Simulation summary

tetragonal Zr2Ni2In (P4/mbm), r2SCAN-relaxed structure
functional: r2SCAN+SOC + Boltzmann transport with a constant mean free path
remark: the same calculation in r2SCAN missed its lab check; so anisotropic that a polycrystal's value can lie far from the mean
apparent carrier density from the size of the mean Hall coefficient at 295 K: 1.65 ×10²² cm⁻³
Hall mobility at 295 K per nm of mean free path: 2.43 cm²/(V s)

1T'-TaTe2, r²SCAN geometry, b < c < a setting
functional: PBEsol + Boltzmann transport with a constant mean free path
remark: the same calculation in r2SCAN missed its lab check; without dispersion, so weakly bound layers or chains may lie too far apart; so anisotropic that a polycrystal's value can lie far from the mean
apparent carrier density from the size of the mean Hall coefficient at 295 K: 1.69 ×10²² cm⁻³
Hall mobility at 295 K per nm of mean free path: 0.924 cm²/(V s)

hexagonal Ba5Al5Sn (P-6m2), r2SCAN-relaxed structure
functional: PBEsol + Boltzmann transport with a constant mean free path
remark: the same calculation in r2SCAN missed its lab check
apparent carrier density from the size of the mean Hall coefficient at 295 K: 0.584 ×10²² cm⁻³
Hall mobility at 295 K per nm of mean free path: 2.54 cm²/(V s)

NaCl-type YP, r2SCAN-relaxed structure
functional: LAK + Boltzmann transport with a constant mean free path
remark: the same calculation in r2SCAN missed its lab check; its Fermi surface is small, so slight doping could change this greatly
apparent carrier density from the size of the mean Hall coefficient at 295 K: 0.157 ×10²² cm⁻³
Hall mobility at 295 K per nm of mean free path: 2.02 cm²/(V s)